First-principles data

* ordered InCl0.5I0.5 (space group Amm2, No. 38), (001)-plane biaxial strain: +3.6%: rVV10 (remark: doubtful) harmonic mean of the directional hole effective masses 0.384 m₀
* SiO2 (space group P1), +1% biaxial strain in the (001) plane, other dimensions held: GGA-PBEsol average nearest-neighbor distance 1.634 Å, d_min(Si–first shell) 1.623 Å, longest Si–neighbour distance in the first coordination sphere 1.655 Å
* ordered In0.5Ga0.25Al0.25N (space group Cm, No. 8), uniaxial strain ∥ [100]: -1%: PET-OMat-S (machine-learned potential) mean atomic volume 13 Å³/atom
* ordered Ta0.5Nb0.5As0.375P0.625 (space group Pm, No. 6), uniaxial strain ∥ [100]: -0.8%: WC DOS within ~0.4 eV of E_F 0.237 states/eV per atom
* CrMoN2 (space group P6_3/mmc, No. 194), (0001)-plane biaxial strain: +2.4%: optB88-vdW calculated E_gap 0.0 eV
* YGa3N4 (space group Pmmm, No. 47): PW91 (remark: doubtful) DOS within ~0.2 eV of E_F 0.062 states/eV per atom
* ZrMoN2 (space group P-3m1, No. 164): DFT-LDA DOS within ~0.2 eV of E_F 0.317 states/eV per atom, mean magnitude of the group velocity on the Fermi surface 3.612 10⁵ m/s
* Ag9InSnSb (space group P4mm, No. 99): r²SCAN DOS within ~0.4 eV of E_F 0.298 states/eV per atom
* zinc blende AlP (space group F-43m, No. 216): r2SCAN+D3(BJ) mean high-frequency relative permittivity 7.344, polarization-averaged long-wavelength refractive index 2.710, n_e − n_o 0.000; vs measured: electronic permittivity = 7.4 (cubic), refractive index = 3 (zincblende, at 500 nm)
* wurtzite GaAs (space group P63mc), +1.2% biaxial strain in the (0001) plane: PBE+D3(BJ) lowest zone-center optical phonon frequency (negative if imaginary) 52.26 cm^-1
* W3GaN (space group Pm-3m, No. 221), uniaxial strain ∥ [001]: -1.2%: GGA-PBEsol DOS within ~0.2 eV of E_F 0.475 states/eV per atom, strain energy per atom 3.370 meV per atom, σ (uniaxial, tension positive) -6.528 GPa
* C15 MgZn2 (space group Fd-3m, No. 227): SevenNet-0 (machine-learned potential) E_f -0.1 eV atom⁻¹; vs measured: MgZn2 (MgZn2 type (C14), P63/mmc): formation enthalpy = -32.7 kJ/mol (298 K)
* CsAuCuCl3 (space group Ama2, No. 40): HSE calculated E_g^dir 2.402 eV
* TiSi2C3 (space group P3m1, No. 156): r2SCAN+rVV10 E_f 0.3 eV atom⁻¹
* ZnTiNiO4 (space group Imma, No. 74): GGA-PBE conduction-band effective mass 1.02 m₀
* TiReS2Se2, 2D form: GGA-PBE calculated E_gap 0.0 eV
* MoVSe4 (space group P-6m2, No. 187): PET-OMat-S (machine-learned potential) (remark: doubtful: it includes the strain energy of another functional's geometry) E_f -0.7 eV atom⁻¹
* NbOBrI, 2D form, ε_biax = +0.75% in plane: GGA-PBE harmonic mean of the directional hole effective masses 3.102 m₀, strain energy per atom 0.820 meV per atom, avg. in-plane σ_2D (tension > 0) 0.493 N/m
* Sc5GaN6 (space group C2/m): r²SCAN calculated E_gap 0.6 eV
* TiGeO4 (space group P-4m2), on the lattice of HfGeO4: GW (G0W0 from PBE) calculated E_g^dir 2.146 eV
* TiCu (space group P-6m2), at 10 GPa: revPBE DOS within ~0.2 eV of E_F 1.094 states/eV per atom, mean magnitude of the group velocity on the Fermi surface 2.875 10⁵ m/s
* AuIn4 (space group Ccce): vdW-DF2 mean atomic volume 31 Å³/atom
* HfSiC2 (space group P3m1, No. 156), ordering with P3m1 symmetry, 38% of pairs unlike: MACE-MPA-0 (machine-learned potential) total energy with respect to the P3m1 configuration with 25% unlike-atom pairs 52.52 meV per atom
* VNbO4 (space group I-4m2, No. 119), nonmagnetic calculation: GGA-PBE (remark: doubtful: it includes the strain energy of another functional's geometry) energy relative to the ferromagnetically initialized configuration 533.5 meV per V atom
* RhCuAl4 (space group P4/mmm, No. 123), under 2.5 GPa pressure: GGA-PBEsol DOS within ~0.2 eV of E_F 0.460 states/eV per atom
* GaIn4As5 (space group Cm): GGA-PBEsol E_f -0.2 eV atom⁻¹
* ZrVS2Se2 (space group Pm), -1% uniaxial strain along [001]: PBE+D3(BJ) mean atomic volume 20 Å³/atom
* ScGa2N3 (space group Imm2, No. 44): MACE-MPA-0+D3(BJ) (machine-learned potential) E_f -0.9 eV atom⁻¹
* ordered In0.5Ga0.5Se0.5Te0.5 (space group P-6m2, No. 187): PET-OMat-S+D3(BJ) (machine-learned potential) lowest zone-center optical phonon frequency (negative if imaginary) 20.87 cm^-1
* Zn2As2O7 (space group C2/m, No. 12), using the Zn2V2O7 cell parameters: HSE calculated E_g^dir 3.785 eV
* ZrMo3N4 (space group P2/m, No. 10): PET-MAD-S 1.6 (machine-learned potential) (remark: without LO-TO splitting) highest Γ-point phonon frequency 570 cm^-1
* YAlO3 (space group R32, No. 155), using the ScAlO3 cell parameters: PBE0 calculated E_g^dir 7.465 eV